DFT results

Formula & Method & Remark & Reaction energy (each species adsorbed separately) [eV] \\
\hline
NH3* + Br* → NH2* + HBr* on Si-terminated Mo5Si3(110) & r2SCAN+rVV10//rev-vdW-DF2 & not checked against measurements & 1.27 \\
dissociation of adsorbed CH3CH(CH3)N into adsorbed CH3CH(CH2)N and H on the Co/Si-terminated CoSi2(110) surface & RPBE//rev-vdW-DF2 & not checked against measurements & 0.69 \\